[r²SCAN molecular dynamics] Si(100)-(2×1), with one Br on each dimer atom, one impact of a neutral 5 eV Cl atom, incident along the normal, on a line that passes 0.93 Å from Br 2.1 Å above the top and 0.70 Å from Si at the top, slab at 0 K, at the moment of the greatest force on the projectile (remark: one trajectory, not a mean): force on the projectile = 11.7 eV/Å, distance from the projectile to the nearest Br atom = 1.87 Å, depth of the projectile (below the host's highest atom, negative above it) = -3.58 Å, kinetic energy of the projectile = 1.66 eV
[r²SCAN molecular dynamics] amorphous SiO2 with 4.1 Si-CH3 per nm², one impact of a neutral 25 eV Xe atom, incident along the normal, aimed at a point 0.1 Å from the highest Si atom, on a line that passes 1.28 Å from H 1.7 Å above the top and 1.40 Å from C 0.8 Å above the top, slab at 0 K, at the moment of the greatest force on the projectile (remark: one trajectory, not a mean; a learned potential made the glass): force on the projectile = 20.2 eV/Å, distance from the projectile to the nearest Si atom = 2.02 Å, depth of the projectile (below the host's highest atom, negative above it) = -1.29 Å
[r²SCAN molecular dynamics] initially bare monoclinic HfO2(-111), after adding 10.7 HF per nm², one impact of a neutral 50 eV Ar atom, 0 K slab, normal-incidence trajectory whose line lies 1.26 Å from H 0.3 Å under the top and 1.79 Å from F 0.2 Å under the top, taken at the projectile's force maximum (remark: one trajectory, not a mean): force on the projectile = 27.9 eV/Å, distance from the projectile to the nearest F atom = 1.55 Å, depth of the projectile (below the host's highest atom, negative above it) = 1.20 Å